formula & symmetry & case & method & remark & result \\
\hline
ZrTiSeS5 & #6 & - & PBE+D3(BJ) & - & direction-averaged hole mass m_h (harmonic mean) 0.620 m₀ \\
Ge3Si5 & #38 & neutral silicon vacancy (V(Si)) (site 1 of 4), 32-site supercell & DFT (PBEsol) & - & average nearest-neighbor outward relaxation at the defect site -0.295 Å; displacement d_max of the most displaced host atom 0.413 Å \\
NbS2Cl2 & #12 & neutral niobium vacancy (V(Nb)), 30-site supercell & DFT-LDA & doubtful: the moment doesn't fit the electron count, so bands are partly filled on this k-mesh & net μ_spin per cell 0.695 μB; largest single-site spin moment (m_max) 0.100 μB \\
Mg5Au & R32 & - & DFT (PBE) & - & volume 20.4 Å³ per atom \\
Au3In & Pmmn & (100) surface, 7.1 Å film & DFT-LDA & doubtful: it includes the strain energy of another functional's geometry & surface energy per unit area 1.04 J/m2 \\
HfZrS4 & - & sheet & HSE06 hybrid DFT & - & theoretical band gap 1.90 eV \\
Sc3In2N5 & R-3m & - & HSE06 hybrid DFT & - & theoretical maximum gap around the Fermi energy 2.350 eV; theoretical energy separation between the highest filled and lowest empty states 2.350 eV \\
RuNiGe4 & #166 & neutral ruthenium-on-nickel antisite defect (Ru(Ni)), relative to the pure elements, supercell of 24 atoms & revPBE & doubtful: it includes the strain energy of another functional's geometry & energy of formation 0.46 eV \\
ZnGeCSe & R3m & (11-20) surface, 5.3 Å film & DFT (PBE) & - & nearest-neighbor distance averaged over all atoms 2.000 Å; distance between the top and bottom atomic planes of the slab 4.400 Å; separation of the closest pair of atoms 1.529 Å \\
In3Ga2AlAs6 & P3m1 & Sn substituting for As (site 6 of 6), 1 in 18 & optB88-vdW & doubtful: it includes the strain energy of another functional's geometry & substitution energy E_sub 1.61 eV \\
Pd(110) & - & 5.5 Å thick film & vdW-DF-C09 & - & D(E) averaged from about 0.2 eV below to about 0.2 eV above E_F 2.232 states/eV per atom \\
ScCoTe(110) & #216 & 4.2 Å thick film & DFT (PBEsol) & - & E_vac − E_VBM 3.51 eV \\